Q: What does PET-OMAD-S (machine-learned potential) give for a neutral Nb vacancy (site 1 of 2) in monoclinic NbTe2 (C2/m) (27-atom cell, Nb-rich)?
A: The formation energy is 2.6 eV.

Task: estimate the PET-OMAD-S (machine-learned potential) result for the (10-10) surface of wurtzite ZnS (P63mc) (9.8 Å film).
Answer: surface energy γ 0.5 J/m²

Task: estimate the DFT (PBEsol) result for the Ag2Al5 (11-20) surface (R-3m) (4.3 Å thick film) (remark: doubtful: the cells may differ in a second way, such as a distortion that only some of them made, so their differences needn't come from the stated change).
Answer: density of states within about 0.2 eV of the Fermi energy 0.337 states/eV per atom

Task: estimate the DFT (PBE) result for TiGeSi2N4O2 (P1).
Answer: GeSiN2O–TiSiN2O mixing energy (Cm endmembers as reference) 18.96 meV/atom